Computed values

We ran HISS on Sc2Cu2Bi (P4/mbm) and found that its near-Fermi-level density of states (DOS, window half-width ≈ 0.2 eV) is 0.229 states/eV per atom. We ran AM05 on S substituting for N in Ni3N (P6322) (25% S) and found that its near-Fermi-level density of states (DOS, window half-width ≈ 0.4 eV) is 0.652 states/eV per atom. We ran DFT-r2SCAN on the neutral Cs vacancy (V<sub>Cs</sub>) in Cs1 K1 Na2 Te2 (P4mm, tetragonal) (supercell of 24 atoms) and found that its average outward displacement of the defect's nearest neighbors is -0.039 angstrom and its maximum host-atom displacement Δr<sub>max</sub> is 0.184 angstrom. We ran DFT (LDA) on a (010)-oriented surface of Al2 Ga1 P1 Sb2 (Cm, monoclinic) (d<sub>slab</sub> = 4.2 Å) and found that its ionization potential is 5.32 eV. When Mo1 Pt2 S1 Se4 Te1 (P1, triclinic) is calculated with DFT-r2SCAN (remark: doubtful: it includes the strain energy of another functional's geometry), the ΔH<sub>f</sub> is -0.37 eV atom⁻¹. When neutral Sc on the Pd site (Sc<sub>Pd</sub>) in P1 Pd1 Sc1 (P31m, trigonal) (supercell of 27 atoms) is calculated with DFT-r2SCAN, the near-Fermi-level density of states (DOS, window half-width ≈ 0.4 eV) is 0.380 states/eV per atom. We ran DFT-HSE06 on the (111) surface of Se (Pm-3m) (12.9 Å film) (remark: doubtful) and found that its near-Fermi-level density of states (DOS, window half-width ≈ 0.2 eV) is 0.368 states/eV per atom. We ran optB88-vdW on the neutral Hf vacancy (V<sub>Hf</sub>) (next to 5 Bi, 3 Hf and 1 Ti) in ordered Hf<sub>0.75</sub>Ti<sub>0.25</sub>Bi (Pmmn, orthorhombic) (supercell of 32 atoms) and found that its near-Fermi-level density of states (DOS, window half-width ≈ 0.4 eV) is 0.807 states/eV per atom. We ran PET-MAD-S 1.6 (machine-learned potential) on a neutral Pt vacancy (site 5 of 5) in RuPt14Pd (P4/mmm) (32-atom cell, from the pure elements) and found that its defect formation energy is 0.92 eV. When a substitutional Ir impurity at the Pt site (Ir<sub>Pt</sub>) in Hf1 Pt1 Si1 (Pnma, orthorhombic) (1/8 substitution) is calculated with MACE-MPA-0 (machine-learned potential), the energy of substitution is 0.08 eV. When a (100)-oriented surface of Ca1 N1 Ni1 P1 (P4/nmm, tetragonal) (d<sub>slab</sub> = 9.0 Å) is calculated with DFT-r2SCAN, the surface energy σ is 1.44 J m⁻². We ran DFT-PBEsol on L12 Fe3Ni (Pm-3m) and found that its net spin moment is 1.59 Bohr magnetons per atom. We ran DFT-HSE06 on the (110) surface of CaLa2Cu3 (P4/mmm) (10.0 Å film) and found that its work function is 2.75 eV. We ran DFT-PBEsol on a neutral Pd-on-Y antisite in YPdBC (P4/nmm) (32-atom cell, from the pure elements) and found that its defect formation energy is 4.85 eV. When Al1 Cd1 Pt4 Zn2 (Amm2, orthorhombic) is calculated with DFT-PBEsol, the ΔH<sub>f</sub> is -0.59 eV atom⁻¹. When Fe2 Na2 O1 Se2 (I4/mmm, tetragonal) is calculated with PET-OMat-S (machine-learned potential), the Hill shear modulus is 27.30 GPa, the E<sub>Hill</sub> is 69.33 GPa, the elastic stiffness c11 is 103.6 GPa, the elastic stiffness c12 is 50.38 GPa, the elastic stiffness c13 is 21.93 GPa and the elastic stiffness c33 is 72.46 GPa.